According to DFT (PBEsol), Co5IrCu2Al6 in Pm has a calculated energy gap of 0.00 eV.
According to DFT-LDA, MoRbBr6 in R-3m has a calculated energy gap of 0.00 eV.
At the r2SCAN meta-GGA level, the (101) surface of Ti3Nb2Ru5 in P4/mmm (9.0 Å film) shows a calculated energy gap of 0.00 eV.
At the r2SCAN meta-GGA level, HgCu2SiTe2S2 in Fmm2 shows a calculated energy gap of 0.19 eV.